{"compound": "La₄NSeS₂", "space_group": "P2/m, no. 10", "method": "r2SCAN meta-GGA", "average Bader volume of La [Å^3]": 22.5, "average Bader volume of N [Å^3]": 19.0, "average Bader volume of Se [Å^3]": 30.2, "average Bader volume of S [Å^3]": 28.8}
{"compound": "YZrAs₂", "space_group": "P4/mmm, no. 123", "method": "r2SCAN meta-GGA", "average Bader volume of Y [Å^3]": 14.6, "average Bader volume of Zr [Å^3]": 15.5, "average Bader volume of As [Å^3]": 29.4}
{"compound": "La₃Pd₄Cu₂", "space_group": "C2/m, no. 12", "method": "r2SCAN meta-GGA", "average Bader volume of La [Å^3]": 21.8, "average Bader volume of Pd [Å^3]": 24.0, "average Bader volume of Cu [Å^3]": 17.7}
{"compound": "SnTeS4", "space_group": "P2/m", "method": "r2SCAN+rVV10", "average Bader volume of Sn [Å^3]": 14.7, "average Bader volume of Te [Å^3]": 19.4, "average Bader volume of S [Å^3]": 27.4}
{"compound": "Y8FeAg2", "space_group": "C2/m", "method": "r2SCAN meta-GGA", "average Bader volume of Y [Å^3]": 22.2, "average Bader volume of Fe [Å^3]": 42.5, "average Bader volume of Ag [Å^3]": 41.1}
{"compound": "Na₃AgCl₄", "space_group": "I4/mmm, no. 139", "method": "r2SCAN meta-GGA", "average Bader volume of Na [Å^3]": 9.1, "average Bader volume of Ag [Å^3]": 20.0, "average Bader volume of Cl [Å^3]": 31.9}
{"compound": "Tl₃Pr₂AcS₆", "space_group": "C2/m, no. 12", "method": "r2SCAN+rVV10", "average Bader volume of Tl [Å^3]": 31.3, "average Bader volume of Pr [Å^3]": 20.1, "average Bader volume of Ac [Å^3]": 24.6, "average Bader volume of S [Å^3]": 31.6}
{"compound": "TaNb2Ru", "space_group": "P4/mmm", "method": "r2SCAN meta-GGA", "average Bader volume of Ta [Å^3]": 17.7, "average Bader volume of Nb [Å^3]": 15.2, "average Bader volume of Ru [Å^3]": 19.4}
{"compound": "Fr₂MnSe₂", "space_group": "Ibam, no. 72", "method": "r2SCAN+rVV10", "average Bader volume of Fr [Å^3]": 44.3, "average Bader volume of Mn [Å^3]": 14.2, "average Bader volume of Se [Å^3]": 41.1}
{"compound": "Na₆WP₄", "space_group": "P6₃mc, no. 186", "method": "r2SCAN meta-GGA", "average Bader volume of Na [Å^3]": 10.3, "average Bader volume of W [Å^3]": 17.8, "average Bader volume of P [Å^3]": 43.5}
{"compound": "La₄RhSi", "space_group": "C2/c, no. 15", "method": "r2SCAN meta-GGA", "average Bader volume of La [Å^3]": 28.6, "average Bader volume of Rh [Å^3]": 25.9, "average Bader volume of Si [Å^3]": 33.9}
{"compound": "CoFe2Se4", "space_group": "C2/m", "method": "r2SCAN meta-GGA", "average Bader volume of Co [Å^3]": 11.1, "average Bader volume of Fe [Å^3]": 11.2, "average Bader volume of Se [Å^3]": 26.1}
{"compound": "Nb₄SnB₂P", "space_group": "P-6m2, no. 187", "method": "r2SCAN meta-GGA", "average Bader volume of Nb [Å^3]": 13.6, "average Bader volume of Sn [Å^3]": 24.5, "average Bader volume of B [Å^3]": 12.6, "average Bader volume of P [Å^3]": 18.3}
{"compound": "CuMn2O4", "space_group": "I41/amd", "method": "r2SCAN+U", "average Bader volume of Cu [Å^3]": 11.6, "average Bader volume of Mn [Å^3]": 7.6, "average Bader volume of O [Å^3]": 11.8}
{"compound": "CaSc₄Rh₅", "space_group": "P4/mmm, no. 123", "method": "r2SCAN meta-GGA", "average Bader volume of Ca [Å^3]": 12.7, "average Bader volume of Sc [Å^3]": 10.1, "average Bader volume of Rh [Å^3]": 23.7}
{"compound": "Y3MnIn3Ge2", "space_group": "P-62m", "method": "r2SCAN meta-GGA", "average Bader volume of Y [Å^3]": 17.0, "average Bader volume of Mn [Å^3]": 17.9, "average Bader volume of In [Å^3]": 25.1, "average Bader volume of Ge [Å^3]": 28.5}